Computed values

K4Fe12O19(OH)2 (C2/m) was studied in r2SCAN+U, where its formation energy per atom equals -1.66 eV/atom.

Within r²SCAN, LiZnGaN2 (P63mc) is found to have a formation energy per atom of -0.42 eV/atom.

ScIn$_3$Se$_6$ (P3m1) was studied in r2SCAN+rVV10, where its formation energy per atom equals -0.99 eV/atom.

Cu$_3$HfO$_5$ (P$\bar{1}$) was studied in r²SCAN, where its formation energy per atom equals -1.74 eV/atom.

Ba$_5$Zr$_2$P$_3$ (P2$_1$/c) was studied in r²SCAN, where its formation energy per atom equals -0.92 eV/atom.

Within r²SCAN, Nd2PdPb (I4/mcm) is found to have a formation energy per atom of -0.76 eV/atom.

Y$_4$O$_5$ (P$\bar{4}$3m) was studied in r²SCAN, where its formation energy per atom equals -3.33 eV/atom.

Within r2SCAN+rVV10, WNi$_3$P$_5$ (Pmn2$_1$) is found to have a formation energy per atom of -0.39 eV/atom.

Within r2SCAN+rVV10, SrSn$_2$O$_5$ (Pnma) is found to have a formation energy per atom of -2.30 eV/atom.

YCuZrS$_4$ (Imma) was studied in r²SCAN, where its formation energy per atom equals -1.68 eV/atom.

Gd$_3$TiO$_6$ (P1) was studied in r2SCAN+U, where its formation energy per atom equals -3.63 eV/atom.

Within r²SCAN, Cr$_2$PoTe$_2$ (C2/c) is found to have a formation energy per atom of -0.37 eV/atom.

CuSc$_2$TaN$_4$ (P$\bar{3}$m1) was studied in r²SCAN, where its formation energy per atom equals -1.22 eV/atom.

Within r²SCAN, CuAl3O6 (R32) is found to have a formation energy per atom of -2.61 eV/atom.

Within r²SCAN, Sr3RuO5 (Immm) is found to have a formation energy per atom of -2.45 eV/atom.

Within r²SCAN, Li$_2$Y$_2$FeS$_5$ (P2$_1$/m) is found to have a formation energy per atom of -1.77 eV/atom.

Within r²SCAN, LiMgMoN3 (Cc) is found to have a formation energy per atom of -0.80 eV/atom.

Within r2SCAN+U, Fe$_2$Ti$_2$O$_7$ (Cc) is found to have a formation energy per atom of -2.51 eV/atom.

KTcO(AsO4) (C2/c) was studied in r²SCAN, where its formation energy per atom equals -1.65 eV/atom.

Measurements on Zn2SiO4 (R-3) find a formation enthalpy of -1636.7 kJ/mol (298 K). Zn2SiO4 (P21/c) was studied in r²SCAN, where its formation energy per atom equals -2.20 eV/atom.

Within r²SCAN, Sn$_{24}$Si$_{11}$P (P$\bar{3}$) (treated as non-magnetic) is found to have a formation energy per atom of 0.04 eV/atom.

CuInGe2As4 (I-4) was studied in r²SCAN, where its formation energy per atom equals -0.14 eV/atom.

Within r2SCAN+U, cobalt tantalate (Pbcn) is found to have a formation energy per atom of -2.81 eV/atom.

Mn$_5$AgGe$_4$ (Pmm2) was studied in r²SCAN, where its formation energy per atom equals -0.09 eV/atom.

Within r2SCAN+rVV10, Mg$_5$CrAs$_4$ (I2$_1$2$_1$2$_1$) is found to have a formation energy per atom of -0.61 eV/atom.

Within r2SCAN+U+rVV10, CrWF7 (P-1) is found to have a formation energy per atom of -2.80 eV/atom.

Within r2SCAN+U, Co$_3$ZrO$_5$ (Cm) is found to have a formation energy per atom of -1.99 eV/atom.

ZrOs3B2 (P6/mmm) was studied in r²SCAN, where its formation energy per atom equals -0.37 eV/atom.

Within r²SCAN, Cu$_5$ScO$_4$ (Pc) is found to have a formation energy per atom of -1.29 eV/atom.

Within r²SCAN, Fe$_2$Rh$_3$Si (C2/m) is found to have a formation energy per atom of -0.46 eV/atom.

Within r²SCAN, Hf$_2$TaC$_2$N (P$\bar{3}$m1) is found to have a formation energy per atom of -1.27 eV/atom.

In the lab, Sb2O4 (cervantite, Pna21) shows a formation enthalpy of -907.5 kJ/mol (298.15 K). antimony tetroxide (C2) was studied in r²SCAN, where its formation energy per atom equals -1.34 eV/atom.